Simulation summary

When monoclinic Cd2In2Se5 (space group C2) is calculated with DFT-HSE06, the calculated minimum vertical gap between the valence and conduction bands is 1.63 eV. When tetragonal CsH4Y (space group P4/mbm) is calculated with r²SCAN+U ΔSCF, scaled to measurement (remark: in a strongly distorted host), the estimated lowest 4f→5d absorption energy of Ce³⁺ is 2.43 eV. We ran DFT-r2SCAN on triclinic Hf4La3O24RbSb2Te2 (space group P1) and found that its shear elastic modulus is 77 GPa and its modulus of elasticity is 197 GPa. When cubic Ga3InN4 (space group P-43m) is calculated with HSE06 with spin-orbit coupling where it matters, averaged at 300 K, over all directions, the direction-averaged hole mass from HSE06 is 1.18 m0.